Simulation summary

r2SCAN on HSE06 geometries predicts that gallium replacing zirconium complexed with niobium replacing zirconium in baddeleyite (zirconium(IV) oxide) (charge -1, spin 1/2, about C1 symmetry, nucleus: O with 1 Nb at 2.00 Å and 2 Zr at 2.10 to 2.14 Å, 2.0 Å from the atom with the most spin) has a spin density integrated over the atom's Voronoi cell of 0.023 electrons.
RPBE+D4 gives Ru substituting for Al at the coincidence interface of Al-terminated θ-CuAl2(001) with two sheets of graphene (one solute atom in 1.08 nm², cells matched 3:20 at the surfaces, in-plane twist 15°, graphene strains 3.5% and -0.4%) (remark: the same calculation in r2SCAN missed its lab check; an idealized interface, with no sites tried inside the graphene; its dispersion energy is unsure; its electronic state is unsure) a solute-induced change in the work of separation per solute atom in the Rice-Wang model, solute on the CuAl2 side after fracture (negative = embrittling) of -0.12 eV.
transition-state theory on RPBE with r2SCAN+rVV10's prefactor gives an individual Cl atom on the (100) surface of Pt (remark: the same calculation in r2SCAN+rVV10 missed its lab check on barriers) a hop frequency per pathway in the easiest direction at 25 °C of 8.2e+07 s⁻¹, a hop frequency per pathway in the easiest direction at 100 °C of 7.6e+08 s⁻¹, a hop frequency per pathway in the easiest direction at 250 °C of 9.7e+09 s⁻¹ and a hop frequency per pathway in the easiest direction at 400 °C of 4e+10 s⁻¹.
r²SCAN predicts that an O atom (bonded to 1 Ga and 2 Zn at 1.81 to 1.93 Å) in a-GaZnO (Ga:Zn = 2:1) (quenched sample no. 6, free of defects) (remark: such values missed their lab check; a learned potential made the glass) has a nuclear quadrupole coupling constant C_Q of ¹⁷O of 5.09 MHz and an asymmetry ηQ of the quadrupole coupling tensor of 0.47.
r2SCAN+rVV10 gives the reaction Zn-O + H2 → Zn-H + H-O of one molecule with one Zn-O bond in glassy ZnSnO3 (2 Å Zn–O bond, the one site taken for a low TS, attacked Zn neighbours 4 O, leaving O neighbours 1 Zn and 2 Sn, 102° and 117° to the bond, FS) (remark: a learned potential made the glass; other bonds change too; reducing the cations instead may be far more favourable) a d(Zn–O) between the attacked and leaving atoms of 2.95 Å, a Zn(attacked)–H(attacking, from the molecule) distance of 1.57 Å, a distance between the attacking H of the molecule and the transferred H of 1.39 Å and an O···H distance (leaving atom to transferred atom) of 1.01 Å.
ωB97M-V/SMD//B3LYP-D4 predicts that the aqueous cleavage of the Si-O bond of Si(CH3)F2-OSiH3 (a cluster model of a low-k organosilicate) by acid hydrolysis with H3O⁺ (3 further explicit waters, etchant at 1 mol/L, associative path) (remark: this method missed its lab check; probably too high, as the hydronium must stay beside the bond) has a ΔE‡_elec(gas) contribution to ΔG‡ (25 °C) of 64.9 kJ/mol, a continuum solvation correction ΔΔG_solv to the free-energy barrier at 25 °C of -33.2 kJ/mol, a ΔZPE term of the free-energy barrier ΔG‡ at 25 °C of 5.1 kJ/mol, a finite-temperature enthalpy correction to the Gibbs free energy barrier (without ZPVE) at 25 °C of -5.5 kJ/mol and an entropic contribution (−TΔS‡) to the Gibbs free energy of activation at 25 °C of 66.0 kJ/mol.
HISS gives self-trapped holes (a peroxide at charge +2) in amorphous InGaZnO4 (cooled at 270 K/ps) (average over sites at the VBM) (remark: a learned potential made the glass; not checked against measurements, and a related check on crystals missed) a (+2/0) defect level above the top of the valence band of 1.28 eV.
HSE gives palladium replacing silicon in 4H-carborundum (4H polytype, charge -2, spin 1, on the hexagonal site of Si, about C3v symmetry, nucleus: Si with 4 C at 1.81 to 1.91 Å, 3.1 Å from the atom with the most spin, mean of 3 alike) (remark: the ground state is unsure; the isotropic part lacks core polarization) an eigenvalue of A(²⁹Si) closest to zero of 5.34 MHz, a ²⁹Si hyperfine parameter A2 (principal values ordered by magnitude) of 6.27 MHz and a ²⁹Si principal hyperfine coupling constant of largest magnitude of 6.85 MHz.
r2SCAN+rVV10//rev-vdW-DF2 gives the reaction SiH3N(CH3)2* → SiH2N(CH3)2* + H* on Si-terminated PtSi(011) (axes b < a < c) precovered with 3.8 CH2CHCH2 per nm² (in-plane cell area 1.58 nm²) (remark: the same calculation in rev-vdW-DF2 missed its lab check on clean surfaces' barriers) a barrier height from the adsorbed reactant to the transition state of 0.28 eV.
r2SCAN+rVV10//rev-vdW-DF2 predicts that SiH2I2* dissociation to SiH2I* + I* on the (10-12) face of Si-terminated NbSi2 carrying 7.8 CH3 per nm² (in-plane cell area 1.53 nm²) (remark: the same calculation in rev-vdW-DF2 missed its lab check on clean surfaces' barriers; the saddle has no imaginary mode on a rigid slab; the surface itself rearranges; the layer rearranges into a higher form than its reference, and a lower one may exist; may include a further rebuilding of the surface; any barrier to entering the layer is left out; an earlier saddle may be higher) has a transition-state energy relative to the gas-phase reactant of 0.50 eV.
rev-vdW-DF2 gives SiH2I2* dissociation to SiHI2* + H* on the (111) face of Si-terminated CoSi2 carrying 0.7 diisopropyl-diazabutadiene per nm² (1.49 nm² cell, iPr-dad: 1,4-diisopropyl-1,4-diazabutadiene) (remark: this method missed its lab check on clean surfaces' barriers; the saddle is mainly another motion than the bond's breaking) a barrier height from the adsorbed reactant to the transition state of 0.35 eV, a reverse activation barrier from the separately adsorbed products of 1.66 eV and a transition-state energy relative to the gas-phase reactant of -0.31 eV.
RPBE//r2SCAN+rVV10 predicts that the reaction O-Y(C5H5)2* + O3 → O-Y(C5H5)(C5H5O3)* (oxidant's insertion; following O-H* + YCp3 → O-Y(C5H5)2* + CpH; the grafted Y is bonded to one O and one OH of the surface) on α-cristobalite SiO2(101) surface with a single-silanol density of 4.9 nm⁻² (A = 1.63 nm² per surface cell) (remark: not checked against measurements; one determinant describes ozone poorly) has a forward reaction barrier from the adsorbed state of 0.33 eV, a saddle-point energy relative to the separated reactants of 0.12 eV and a reverse activation energy of 0.44 eV.
r2SCAN + Kubo-Greenwood on PBEsol geometries gives Si randomly substituted for Zr in cubic zirconium(III) nitride (No. 225) (Zr-site fraction 12%, overall site fraction 5.8/100, no phonons, direction-averaged) a residual (zero-temperature) resistivity of 70.2 μΩ·cm and a residual resistivity per unit defect concentration of 12 μΩ cm per % of sites.
r2SCAN-D4//ωB97X-D3(BJ) gives the gas-phase formation of Ru(HCOO)F4 and HF from RuF5 and HCOOH by protonolysis (remark: the same calculation in ωB97M-V missed its lab check on transition metals' reaction enthalpies) a heat of reaction ΔH at 298 K of -88.4 kJ/mol.
HSE06 on r2SCAN geometries gives an In atom (bonded to 5 O; to 6 O without the defect; 3.42 Å from the defect) at an O vacancy (charge +2; the missing O was bonded to 3 In; nearest metals In at 2.2 Å, In at 2.3 Å, In at 2.4 Å, In at 3.1 Å and In at 3.2 Å) in non-crystalline In2O3 (remark: such values missed their lab check, which had only other elements; a learned potential made the glass) a C_Q(¹¹⁵In) of 299 MHz.
PBEsol on r2SCAN+rVV10 geometries predicts that a shorted capacitor of polar (Pca21) HfO2 (111) between Ru(0001) electrodes (10 cation planes thick, hcp Ru strained to fit the film, abrupt single-domain model, polarization counted from cubic fluorite) (remark: not checked against measurements) has a through-thickness electric field in the film (positive along P, negative against it) of 1.0 MV/cm.
HISS predicts that a Ga-site vacancy with H added, near the interface of pseudomorphic Al0.25Ga0.75N on GaN(0001) (4.2 Å into the Al0.25Ga0.75N from interface 1, the Ga face, (0001), of GaN against Al0.25Ga0.75N) (remark: one site in one model; a broken-symmetry spin state; not checked against measurements) has a binding energy of H relative to a free H atom (positive if bound), charge state +1 before and after binding of 4.79 eV.
r2SCAN-D4//ωB97X-D3(BJ) predicts that the gas-phase ligand exchange ReF6 + AlH(CH3)2 → ReHF5 + Al(CH3)2F (remark: not checked against measurements; strong spin-orbit coupling is left out) has a ΔH≠ at T = 298 K, doublet spin surface, step 2 of 2, relative to separated reactants of -123.9 kJ/mol.
r²SCAN predicts that oxygen replacing phosphorus complexed with hydrogen in an interstitial position in gallium monophosphide (charge 0, C3v symmetry, atom: the defect's H, with 1 Ga as neighbours) (remark: the cell may be too small) has a largest principal self-force constant with all other atoms frozen of 16.7 eV/Å², an on-site IFC (intermediate axis, other atoms fixed) of 0.70 eV/Å², an on-site force constant along the softest direction (all other atoms fixed) of 0.69 eV/Å² and a harmonic ZPE(H) − ZPE(D) of 53 meV.
optB88-vdW//rev-vdW-DF2 gives the reaction Hf(MeCp)2* + H* → Hf(MeCp)* + MeCpH* on Hf/N-terminated HfN(100) (MeCpH: 1-methylcyclopentadiene) (remark: the same calculation in rev-vdW-DF2 missed its lab check; only an estimate, as no saddle converged) a reaction barrier referenced to the separately adsorbed reactants of 1.53 eV.
RPBE at r2SCAN's lattice gives germanium replacing gallium complexed with interstitial nitrogen in gallium mononitride (charge +1, C1 but nearly Cs symmetry, local vibrational mode: the 3rd highest of 4, mostly of atoms other than the defect's N) (remark: may lie within the host's longitudinal optical band) a ν_harm of 752 cm-1.
HSE06 ΔSCF on r2SCAN+rVV10 geometries predicts that a Zr atom (in C7H11NZr; bonded to N and 5 C, and to 3 O of the surface) of the adsorbed product of the step O-H* + O-Zr(C5H5)(NMe2)2* → (O)2Zr(C5H5)(NMe2)* + HNMe2 (earlier: ZrCp(NMe2)3 binds at O-H and loses NMe2 as HNMe2) on hydroxylated hexagonal La2O3(0001) (10.0 OH/nm²) (θ = 0.83 nm⁻²) (remark: not checked against measurements; one of several forms of this termination; the surface is metastable, as it has a lower form; the product may have lower forms; a little less sure, as it converged slowly; less sure for a transition metal in a compound) has a Zr 3d5/2 chemical shift relative to Zr bonded to 3 N and 5 C in gaseous cyclopentadienyltris(dimethylamido)zirconium of -1.24 eV.
HSE06-D3(BJ)//r2SCAN+rVV10 with a CCSD(T) cluster correction gives the etch step (*N)3SiF + HF(g) → (*N)2SiF2 + *NH (HF breaking the Si-N back bond) on β-Si3N4(10-10) with 4.5 NH2 and 4.5 NH per nm² (1.32 nm² cell) (remark: not checked against measurements) a ΔE_ads prior to reaction (< 0 when bound) of -0.89 eV and a reaction energy from separated reactants to product of -0.31 eV.
LAK on r2SCAN geometries predicts that As-substituted beta-Ga2O3 (C2/m, Ga-site fraction 1.67%, dopant concentration 6.3×10²⁰ cm⁻³) (neutral dopant in a periodic supercell, site coordinated by 6 O, undoped r2SCAN lattice parameters, Cs site symmetry, without SOC) (remark: not checked against measurements; another form is close in energy, and other methods may prefer it) has a ΔE of the lowest split CBM level (doped minus undoped) of -1.633 eV, a CB-edge spectral weight in the lowest split level of 12 %, a dopant-induced shift of the second-lowest CBM sublevel of 0.165 eV and a spectral weight of the second-lowest CBM-derived level of 87 %.
rev-vdW-DF2//r2SCAN+rVV10 predicts that the reaction PCl3(g) → PCl2* + Cl* (dissociative adsorption; PCl2 goes to the Ge adatom and Cl to the Ge rest atom) at an adatom and the nearest rest atom (bare Ge and bare Ge) on bare Ge(111)-(2×2) surface with adatoms (A = 1.66 nm² per surface cell) (remark: not checked against measurements) has an adsorption energy of the reactant before it reacts (negative values mean binding) of -0.57 eV and a reaction energy relative to the separated reactants of -1.32 eV.
LDA on r2SCAN+rVV10 geometries predicts that an unsupported (111) thin film of brookite-phase TiO2 with 4 cation layers (orientation given for a 9.2 × 5.4 × 5.1 Å bulk cell, each surface carrying 7 adsorbed H2O per 74 Å²) (remark: the same calculation in r2SCAN+rVV10 missed its lab check) has a specific surface energy (mean of both faces, relative to the crystal and free H2O at 0 K) of -0.87 J m⁻² and an adsorption energy per H2O relative to the bare film (negative if favorable) of -1.313 eV.
LC-ωPBE-D3(BJ)/SMD//B3LYP-D4 gives the aqueous oxidation of the Si-H bond of Si(CH3)3-H (a cluster model of hydrogen-rich SiC or SiCO) by peracetic acid (3 additional explicit water molecules, 1 M etchant, single-step oxidation) (remark: this method missed its lab check; B3LYP-D4 and ωB97M-V disagree, so the saddle may be misplaced) an activation free energy at 25 °C (largest rise from the reactants or any earlier minimum) of 146.7 kJ/mol and a log10(k_Eyring/s⁻¹) per bond at 25 °C with 1 mol/L etchant of -12.9.
optB86b-vdW gives a bilayer of WSiGeN4 (N-Ge-N-W-N-Si-N from the bottom) on MoSi2N4 sliding from AbBcBbA BaAcAaB to AbBcBbA CbBaBbC stacking (stacking sequence read from the bottom up, capital letters denote anions, lattice-matched by strain) (remark: not checked against measurements; this method probably binds layers somewhat too strongly) an interlayer binding energy (in AbBcBbA BaAcAaB stacking) of 28.62 meV/Å², a sliding barrier (out of AbBcBbA BaAcAaB stacking) of 36.21 meV per unit cell, a sliding barrier per area (out of AbBcBbA BaAcAaB stacking) of 4.873 meV/Å² and a sliding barrier (out of AbBcBbA CbBaBbC stacking) of 1.07 meV per unit cell.
HSE06 on r2SCAN geometries gives a Zn atom (bonded to 4 O; 3.18 Å from the defect) at an O vacancy holding one H (charge -1; as H on metal; the missing O was bonded to 1 In, 1 Ga and 1 Zn; nearest metals In at 1.6 Å, Zn at 1.9 Å, Ga at 2.1 Å, Ga at 3.1 Å and Ga at 3.3 Å) in amorphous In-Ga-Zn oxide (In:Ga:Zn = 1:2:1) (remark: such values missed their lab check; a learned potential made the glass; it may ionize in a larger cell; metals trap two of the electrons, and in HSE06 such forms are almost never as stable as charge +1; includes a lasting rearrangement of the glass) a ⁶⁷Zn C_Q of 51.4 MHz.
transition-state theory on rev-vdW-DF2//r2SCAN+rVV10 predicts that the ligand transfer Cl* + CF3COOH → CF3COO* + HCl, which hands CF3COO to a top Hf atom (originally bonded to 4 O and 3 Cl) on chlorinated monoclinic HfO2(-111), with 9.2 Cl per nm² (1.31 nm² cell) (remark: r2SCAN+rVV10 missed its lab check on barriers; a lower path may exist; includes the strain of a crowded layer) has a common logarithm of the reaction frequency per free site in s⁻¹ at 150 °C, gas supplied at 1 Torr of -9.7, a common logarithm of the reaction frequency per free site in s⁻¹ at 250 °C, gas supplied at 1 Torr of -7.8, a common logarithm of the reaction frequency per free site in s⁻¹ at 350 °C, gas supplied at 1 Torr of -6.6, a log10(k/s⁻¹) from the adsorbed state at 150 °C of -2.7, a log10(k/s⁻¹) from the adsorbed state at 250 °C of 0.0 and a log10(k/s⁻¹) from the adsorbed state at 350 °C of 1.9.
detailed balance with unit sticking on rev-vdW-DF2 predicts that HF adsorbed on η2-CuAl(001) terminated by Al and Cu (axes b < c < a) (remark: this method missed its lab check on binding energies) has a log10 of the rate constant for desorption in s⁻¹ at 200 °C of 10.6, a log10 of the rate constant for desorption in s⁻¹ at 300 °C of 11.3 and a log10 of the rate constant for desorption in s⁻¹ at 400 °C of 11.8.
HSE predicts that nitrogen replacing oxygen complexed with an oxygen-site vacancy in bixbyite yttrium sesquioxide (charge +2, spin 1/2, about C1 symmetry, nucleus: O with 4 Y at 2.24 to 2.34 Å, 2.89 Å from the atom with the most spin) has a p-orbital spin population in the atom's PAW sphere of 0.027 electrons.